{"formula": "N interstitial at the coincidence-site-lattice interface between Al3Sc(111) and Ta-terminated TaN(0001) with the WC structure", "case": "one solute atom per 0.87 nm², matched at 1:4 surface cells, rotated by 0°, TaN strained by -1.6% and -1.6%", "xc": "r²SCAN", "remark": "not checked against measurements; an idealized interface, with no sites tried inside the TaN; the host has moments that may be an artifact; the conductor would break within itself first", "E_seg^FS, interstitial solute from bulk Al3Sc to the Al3Sc fracture surface (negative = bound) [eV]": -0.72}
{"formula": "Fe(CO)3 + Br⁻ channel of DEA to gaseous FeBr(CO)3", "xc": "B2GP-PLYP-D3(BJ)//ωB97X-D3(BJ)", "remark": "not checked against measurements; a ground state's spin is unsure; spin-contaminated", "Eth (thermochemical, 0 K) [eV]": -0.14}
{"formula": "bare W(100)", "case": "one impact of a neutral 8 eV He atom, incident along the normal, on a line that passes 1.08 Å from W at the top and 1.44 Å from W 1.5 Å below the top, slab at 0 K, depths below the host's highest atom, negative above it", "xc": "r²SCAN molecular dynamics", "remark": "one trajectory, not a mean", "projectile–nearest-atom separation at 23.5 fs [Å]": 1.73, "projectile–nearest-atom separation at 34.1 fs [Å]": 1.51, "projectile–nearest-atom separation at 38.4 fs [Å]": 1.82, "projectile–nearest-atom separation at 42 fs [Å]": 2.31, "projectile–nearest-atom separation at 49 fs [Å]": 3.46}
{"formula": "amorphous oxide with a metal composition of In:Ga:Zn = 4:1:1", "case": "O atom (bonded to 3 In and 1 Zn; 3.03 Å from the defect) at an O vacancy (charge +2; the missing O was bonded to 2 In and 2 Zn; nearest metals In at 2.0 Å, Zn at 2.4 Å, In at 2.7 Å, Zn at 2.8 Å and In at 3.4 Å)", "xc": "LAK on r²SCAN geometries", "remark": "such values missed their lab check; a learned potential made the glass; includes a lasting rearrangement of the glass", "¹⁷O quadrupolar coupling constant C_Q [MHz]": 1.58}
{"formula": "a Si dangling bond (backed by two Ge and one Si) near the interface of HfO2/SiO2 on Si0.75Ge0.25(001) strained to Si", "case": "0.6 Å into the Si0.75Ge0.25 from interface 4, the lower (001) face of Si0.75Ge0.25 against SiO2, total charge 0, reaction: Si-H + NH3 → Si-NH2 + H2", "xc": "r²SCAN+rVV10", "remark": "one path at one site in one model; the bonds that change differ from those named; an end point may not be fully relaxed; not checked against measurements", "initial-state energy relative to the isolated neutral passivated site and gas-phase NH3 [eV]": 0.27}
{"formula": "Cl substituting for Ti at the (113) twin boundary in C54 TiSi2", "case": "1.4 solute atoms per nm², with a the shortest axis and c the longest", "xc": "r²SCAN", "remark": "not checked against measurements", "energy of segregation from the same kind of site in bulk TiSi2 to the most stable site (negative if bound) [eV]": -3.09}
{"formula": "near-interface Si dangling bond with three O neighbours in SiO2/Si(001) (model 3)", "case": "3.6 Å into the amorphous SiO2 from interface 2, total charge 0, reaction: Si• + H2O → Si-OH + H", "xc": "HSE06", "remark": "one path at one site in one model; the released atom ends up bonded, not free; not checked against measurements", "initial-state energy relative to the isolated neutral dangling bond and gas-phase H2O [eV]": -0.19, "transition-state energy relative to the isolated neutral dangling bond and gas-phase H2O [eV]": 0.80}
{"formula": "amorphous Si3N4 with 4.3 NH2 and 4.3 NH per nm²", "case": "reaction N-H* + Hf(OiPr)4 → N-Hf(OiPr)3* + iPrOH (Hf(OiPr)4 = tetraisopropoxohafnium) at a full inhibitor layer of acetylacetone (enol) (bound by Hacac + NH2* → C5H7O2* + NH3; 3.4 per nm²), 1.16 nm² cell, gas at 10 Pa", "xc": "transition-state theory on optB88-vdW//r²SCAN+rVV10", "remark": "not checked against measurements; crowded by its periodic images; from a constrained structure, not a true saddle; its edge-sharing tetrahedra may be unusually reactive; one patch of a glass that a learned potential made; the final products' energy is unknown; the slab has a lower form; with estimated vibrations", "log10 of the site-normalized net reaction rate in s⁻¹ at 150 °C, with competing channels neglected": -54.0, "log10 of the site-normalized net reaction rate in s⁻¹ at 250 °C, with competing channels neglected": -44.4, "log10 of the site-normalized net reaction rate in s⁻¹ at 350 °C, with competing channels neglected": -38.3}